First-principles data

Calculations on AgSbS in C2/m (3 GPa) with DFT (r2SCAN) (remark: without LO-TO splitting) yield a highest-frequency Γ mode without LO–TO splitting of 297 cm^-1. With PET-OMat-S (machine-learned potential), we obtain for MgCdSeTe in R3m (at 1 GPa) an average volume per atom of 30.9 Å^3/atom. Calculations on Al₃YN₄ in Pmm2 with DFT (r2SCAN) yield a total (electronic + ionic) dielectric constant of 10.4. Calculations on NiCoLaAs₂ in I4̄m2 with DFT (PBEsol) yield a net magnetic moment μ of 0.13 μB/atom. Calculations on CdZnAg₂Au₄ in I4/mmm (+3% [110] uniaxial strain, lateral dimensions fixed) with PET-MAD-S 1.6 (machine-learned potential) yield a softest optical mode frequency at q = 0 (negative if unstable) of 43.00 cm^-1. With PET-OMat-S+D3(BJ) (machine-learned potential), we obtain for Au₂AgPS₄ in I4̄2m a softest optical mode frequency at q = 0 (negative if unstable) of -36.51 cm^-1. With PET-OMat-S (machine-learned potential), we obtain for VCsBr₆ in C2/m a B0 of 5 GPa. With MACE-MPA-0 (machine-learned potential), we obtain for PdMoNbZr in F4̄3m an E_form of -0.21 eV per atom. With DFT (PBEsol), we obtain for CdMg7S5Se3 in P3m1 a directionally averaged hole effective mass (harmonic mean) of 0.722 m_e. With DFT (r2SCAN), we obtain for In₂Hg₂Sr in I4/mmm a D(E) averaged from about 0.2 eV below to about 0.2 eV above EF of 0.356 states/eV per atom. Calculations on TaAlBa₂O₆ in Fm3̄m with hybrid DFT (HSE06) yield an elastic-constant Debye temperature TD of 524.9 K. With PET-OMat-S (machine-learned potential), we obtain for YNaSSe in R3m a B0 of 41 GPa. With TASK, we obtain for Sn₂Pb₃SeTe₄ in I4mm (3 GPa) a computed E_gap of 0.57 eV. Calculations on La2Lu4CuAg in I4mm with DFT (PBEsol) yield a D(E) averaged from about 0.4 eV below to about 0.4 eV above EF of 1.285 states/eV per atom, an isotropic shear modulus μ (Hill approximation) of 22.76 GPa, a Hill-averaged Young's modulus of 59.29 GPa, a maximum zone-centre phonon frequency ω_max of the modelled cell of 123.4 cm^-1, a ΔE_mix vs. P4mm LaLu₂Cu and P4mm LaLu₂Ag of 10.99 meV atom⁻¹ and a polycrystalline Poisson's ratio ν (Hill average) of 0.303. With hybrid DFT (HSE06), we obtain for NaK₂As in F4̄3m an average volume per atom of 29.0 Å^3/atom. Calculations on Sn₂WZrSe₄S₄ in P1̄ with PET-MAD-S 1.6 (machine-learned potential) yield an isotropic shear modulus μ (Hill approximation) of 22.71 GPa, a Hill-averaged Young's modulus of 56.24 GPa, a maximum zone-centre phonon frequency ω_max of the modelled cell of 344.4 cm^-1, a polycrystalline Poisson's ratio ν (Hill average) of 0.238, an aggregate compressional wave velocity VP of 3.536 km/s and a polycrystalline transverse sound velocity of 2.072 km/s.